Computed values

## Sn2As2Te5 [P-3m1, #164]
r2SCAN+rVV10 results
volume: 29.4 Å³/atom

## Sr2RhZn [R3m]
r2SCAN results
energy of formation: -0.38 eV/atom

## Ti2V2Co intermetallic [I4/mmm, #139], (110) surface plane
RPBE results
adsorption energy of N by RPBE: -2.58 eV

## scandium copper antimonide (Sc2CuSb4) [P-4m2, #115], (001) surface plane
r2SCAN results
surface energy: 0.51 J/m2